Q: What does a learned potential, which relaxed it where DFT didn't give for PtBeAl in F-43m, #216?
A: The volume, as a learned potential alone relaxes it is 14.97 Å³ per atom, the formation energy, as a learned potential alone relaxes it is -0.521 eV per atom and the energy above rivals, as a learned potential alone relaxes it is 295 meV per atom.

Q: What does HSE give for LiGe2As3 in Cc?
A: The calculated band gap is 0.73 eV.

Q: What does r²SCAN+rVV10 give for K2RbTe3 in Cmcm?
A: The formation energy is -0.97 eV/atom.

Task: estimate the r²SCAN+rVV10 result for InSnBr$_{3}$ in R3c, #161.
Answer: magnetic moment 0.00 μB/atom